Q: What does r2SCAN give for Al4Ac3Si6 [P-3m1]?
A: The wavelength at the reflectance minimum is 610 nm and the reflectance at the dip is 42 %.

Task: estimate the r2SCAN result for Cu3Si2 [R-3m].
Answer: wavelength at the reflectance minimum 630 nm and reflectance at the dip 67 %

Q: What does r2SCAN give for ordered Ta1.5Nb0.5InC [P3m1]?
A: The wavelength at the reflectance minimum is 620 nm and the reflectance at the dip is 45 %.

Q: What does r2SCAN give for Mo5SiP2 [Immm]?
A: The wavelength at the reflectance minimum is 540 nm and the reflectance at the dip is 49 %.

Task: estimate the r2SCAN result for Cu2RhFe [I-4m2].
Answer: wavelength at the reflectance minimum 550 nm and reflectance at the dip 58 %

Q: What does r2SCAN give for InPd6Y12 [Im-3]?
A: The wavelength at the reflectance minimum is 520 nm and the reflectance at the dip is 51 %.

Task: estimate the r2SCAN result for HfRuZn11 [C2/m].
Answer: wavelength at the reflectance minimum 430 nm and reflectance at the dip 53 %

Task: estimate the r2SCAN+rVV10 result for SnIn4BiS8 [R3m].
Answer: wavelength at the reflectance minimum 530 nm and reflectance at the dip 24 %

Q: What does r2SCAN give for Sn2RhSc6 [P-62m]?
A: The wavelength at the reflectance minimum is 430 nm and the reflectance at the dip is 40 %.

Q: What does r2SCAN give for SrLa4Ag5 [P4/mmm]?
A: The wavelength at the reflectance minimum is 600 nm and the reflectance at the dip is 49 %.

Task: estimate the r2SCAN result for Rh3ZrHf2 [P4/mmm].
Answer: wavelength at the reflectance minimum 400 nm and reflectance at the dip 36 %

Task: estimate the r2SCAN result for ZnPd3Sr2Sb4 [P-4m2].
Answer: wavelength at the reflectance minimum 550 nm and reflectance at the dip 33 %

Q: What does r2SCAN give for Ir3RuZr2Si4 [P-4m2]?
A: The wavelength at the reflectance minimum is 700 nm and the reflectance at the dip is 40 %.

Q: What does r2SCAN give for Sn3Ir4MgLa2 [P-4m2]?
A: The wavelength at the reflectance minimum is 670 nm and the reflectance at the dip is 47 %.

Q: What does r2SCAN give for La6Al2CO [Fm-3m]?
A: The wavelength at the reflectance minimum is 540 nm and the reflectance at the dip is 50 %.

Q: What does r2SCAN give for Pd3TiMg2 [Cmmm]?
A: The wavelength at the reflectance minimum is 410 nm and the reflectance at the dip is 43 %.

Q: What does r2SCAN give for Ir3RhSc4 [I4/mmm]?
A: The wavelength at the reflectance minimum is 420 nm and the reflectance at the dip is 28 %.

Task: estimate the r2SCAN result for ZnPt6Zr [P4/mmm].
Answer: wavelength at the reflectance minimum 700 nm and reflectance at the dip 55 %

Task: estimate the r2SCAN result for Zr2Ru5ZnB2 [P4/mbm].
Answer: wavelength at the reflectance minimum 550 nm and reflectance at the dip 46 %

Task: estimate the r2SCAN result for RuFeV [P-3m1].
Answer: wavelength at the reflectance minimum 650 nm and reflectance at the dip 57 %

Task: estimate the r2SCAN result for Pd3ZnAl2 [P4/mmm].
Answer: wavelength at the reflectance minimum 420 nm and reflectance at the dip 23 %

Task: estimate the r2SCAN result for ordered CaHf0.5Ti0.5P2 [P2/m].
Answer: wavelength at the reflectance minimum 470 nm and reflectance at the dip 31 %

Task: estimate the r2SCAN+rVV10 result for BiPd2Ba2 [C2/c].
Answer: wavelength at the reflectance minimum 400 nm and reflectance at the dip 37 %

Q: What does r2SCAN give for ZrMoAl6 [P4/mmm]?
A: The wavelength at the reflectance minimum is 550 nm and the reflectance at the dip is 48 %.

Q: What does r2SCAN give for ordered LaIn1.5Ga0.5 [Pmm2]?
A: The wavelength at the reflectance minimum is 510 nm and the reflectance at the dip is 42 %.

Task: estimate the r2SCAN result for Ag2ZrSc [P4mm].
Answer: wavelength at the reflectance minimum 740 nm and reflectance at the dip 56 %

Q: What does r2SCAN give for AuV2N [R-3m]?
A: The wavelength at the reflectance minimum is 650 nm and the reflectance at the dip is 56 %.

Q: What does r2SCAN+rVV10 give for La2IrBr [R-3m]?
A: The wavelength at the reflectance minimum is 560 nm and the reflectance at the dip is 21 %.

Q: What does r2SCAN give for In3PdSc3Ge2 [P-62m]?
A: The wavelength at the reflectance minimum is 550 nm and the reflectance at the dip is 49 %.

Task: estimate the r2SCAN result for Al3Ba2Ge [Pmm2].
Answer: wavelength at the reflectance minimum 550 nm and reflectance at the dip 38 %

Task: estimate the r2SCAN+rVV10 result for La4P2SeCl [P2/m].
Answer: wavelength at the reflectance minimum 610 nm and reflectance at the dip 7 %

Q: What does r2SCAN give for Ga2La3Ge4 [C2/m]?
A: The wavelength at the reflectance minimum is 460 nm and the reflectance at the dip is 45 %.